Simulation summary

With r2SCAN with HSE06 band edges, we obtain for a substitutional Ru impurity at the Mg site (Ru_Mg) in Al2MgO4 spinel (Fd-3m) (remark: less sure for a partly filled d or f shell; an unsure finite-size correction; the carriers may be the host's own; a charge may not be stable; the host's gap may be too narrow) a (3+/2+) thermodynamic transition level above the valence band edge of 0.80 eV and a (3+/2+) thermodynamic transition level below the conduction band edge of 6.39 eV.